{"compound": "CuAu-ordered In0.5Ga0.5Sb", "space_group": "P-4m2, no. 115", "method": "SevenNet-l3i5 (machine-learned potential)", "elastic Debye temperature [K]": 172.2}
{"compound": "In2AlPAs2", "space_group": "Cm", "system": "neutral Al interstitial, 30-atom cell", "method": "r²SCAN+rVV10", "calculated widest gap near the Fermi level [eV]": 0.445, "calculated gap between filled and empty levels [eV]": 0.000}
{"compound": "marcasite-type RuAs2", "system": "neutral Ru monovacancy (VRu), 24-atom host supercell, Ru-rich regime", "method": "PBE", "formation energy [eV]": 2.86}
{"compound": "CdSnAs2", "space_group": "R-3m, no. 166", "method": "PBE", "density of states within about 0.4 eV of the Fermi level [states/eV per atom]": 0.502}
{"compound": "(11-20) AgCuAl2 surface", "space_group": "R3m, no. 160", "system": "thickness t = 7.2 Å", "method": "r2SCAN", "density of states within about 0.2 eV of the Fermi level [states/eV per atom]": 0.298}
{"compound": "K4ZnP2", "space_group": "R-3m", "system": "(11-20) surface, 14.2 Å film", "method": "PBE+D3", "ionization potential [eV]": 2.77}
{"compound": "SnSSe", "space_group": "P3m1, no. 156", "system": "P-on-Se substitution (PSe) (site 1 of 5), 6.67% P doping", "method": "LDA", "remark": "doubtful: it relaxed to a cell whose proportions differ from the given one's by over 8%", "net spin moment of the cell [μB]": 0.000, "largest spin moment on one atom [μB]": 0.000}
{"compound": "(010) ordered Ta0.5Nb0.5N surface", "space_group": "Imm2, no. 44", "system": "thickness t = 4.3 Å", "method": "PBE", "surface energy [J/m2]": 3.35}
{"compound": "InGaAl2O6", "space_group": "R3", "system": "Zn substituting for Ga, 1 in 4", "method": "PBE", "lattice constant a [Å]": 5.077, "lattice constant c [Å]": 13.50, "mean distance from the doped site to its 6 nearest neighbours [Å]": 2.115, "change in volume per atom [%]": 0.328}
{"compound": "ordered AlP0.25As0.75", "space_group": "Cm, no. 8", "method": "MACE-MPA-0 (machine-learned potential)", "lowest optical phonon at the zone centre (negative if imaginary) [cm⁻¹]": 84.73}
{"compound": "MoSeTe", "space_group": "R3m", "system": "sheet, 2 layers", "method": "PBE+D3(BJ)", "calculated band gap [eV]": 0.71}
{"compound": "BiSbTe2", "space_group": "P3m1, no. 156", "system": "neutral Te on the Bi site (TeBi) (site 1 of 3), supercell size: 36 atoms, reference: pure elements", "method": "PET-OMat-S+D3(BJ) (machine-learned potential)", "formation energy [eV]": 0.93}
{"compound": "(100) Ag3Al surface", "space_group": "Pmmn, no. 59", "system": "thickness t = 4.6 Å", "method": "r2SCAN", "mean distance to the nearest neighbour [Å]": 2.779, "distance between the film's outermost nuclei [Å]": 2.436, "shortest distance between two atoms [Å]": 2.771}
{"compound": "Si3H", "system": "atomically thin sheet, outermost H replaced by Cl", "method": "HSE06@PBE", "electron affinity [eV]": 4.51}
{"compound": "NbSSe", "space_group": "P-6m2, no. 187", "system": "Cl-on-Se substitution (ClSe), substitution level 1/8", "method": "rev-vdW-DF2", "remark": "doubtful: it includes the strain energy of another functional's geometry", "substitution energy [eV]": -1.27}
{"compound": "ordered Ba0.5Sr0.5TiO3", "space_group": "Pm, no. 6", "method": "PBEsol", "lattice constant a [Å]": 3.933, "lattice constant b [Å]": 7.860, "lattice constant c [Å]": 3.981}
{"compound": "NaAlSi", "system": "(100) film, about 8 Å thick, with Tl for the outermost Al", "method": "LDA", "mean distance to the nearest neighbour [Å]": 2.699, "height between the outermost atoms [Å]": 6.750, "distance from a replaced site to the nearest atom of the rest of the film [Å]": 2.636}
{"compound": "FeRhGe", "space_group": "P-62m, no. 189", "method": "SevenNet-l3i5 (machine-learned potential)", "volume [Å³/atom]": 14.5}
{"compound": "(11-20) Ba2PCl surface", "space_group": "R-3m, no. 166", "system": "thickness t = 6.9 Å", "method": "SevenNet-l3i5+D3(BJ) (machine-learned potential)", "surface energy [J/m2]": 0.65}
{"compound": "TiMoSi2", "space_group": "Pmm2, no. 25", "system": "In-on-Si substitution (InSi) (next to 2 Mo, 6 Si and 4 Ti), substitution level 1/16", "method": "LDA", "density of states within about 0.4 eV of the Fermi level [states/eV per atom]": 0.505}
{"compound": "TiAlGa2O6", "space_group": "R3", "method": "r2SCAN", "magnetic moment [μB/atom]": 0.10}
{"compound": "Mg2CoO4", "space_group": "Fd-3m", "method": "PBE", "largest spin moment on one atom [μB]": 3.039}
{"compound": "ordered Si0.75Ge0.25O2", "space_group": "Cmmm, no. 65", "system": "neutral O monovacancy (VO) (site 2 of 3), 24 atoms/cell", "method": "revPBE", "calculated widest gap near the Fermi level [eV]": 3.650, "calculated gap between filled and empty levels [eV]": 3.650}
{"compound": "Mg2Cd3In3", "space_group": "P1, no. 1", "method": "PBEsol", "volume [Å³/atom]": 22.2}
{"compound": "Hf2ZrWC4", "space_group": "C2/m", "method": "PBEsol", "formation energy [eV/atom]": -0.75}
{"compound": "Be3ZnSTeSe2", "space_group": "Cm", "system": "(010) surface, 3.8 Å film", "method": "r²SCAN+D4", "electron affinity [eV]": 3.49}
{"compound": "MgCdZn2Si2O8", "space_group": "C2", "method": "PBEsol", "calculated band gap [eV]": 2.58}
{"compound": "Ge", "space_group": "R-3m, no. 166", "system": "neutral H interstitial (H_i), +2% biaxial strain in the (111) plane, 32-atom supercell", "method": "PBE", "largest shift of a host atom [Å]": 0.440}
{"compound": "NbW2Si6", "space_group": "C2/m, no. 12", "method": "PET-MAD-S 1.6 (machine-learned potential)", "remark": "without LO-TO splitting", "highest zone-center phonon [cm-1]": 420}
{"compound": "body-centered cubic K", "method": "PBE", "density of states within about 0.2 eV of the Fermi level [states/eV per atom]": 0.738, "mean Fermi velocity [10⁵ m/s]": 8.365}
{"compound": "(11-20) ordered Sn0.25Si0.75C surface", "space_group": "P3m1, no. 156", "system": "thickness t = 6.4 Å", "method": "MACE-MPA-0 (machine-learned potential)", "surface energy [J/m2]": 1.77}
{"compound": "wurtzite ZnTe", "space_group": "P63mc", "system": "neutral Te vacancy, under +1% of biaxial strain in the (0001) plane, 36-atom cell, Zn-rich", "method": "SevenNet-0 (machine-learned potential)", "formation energy [eV]": 1.66}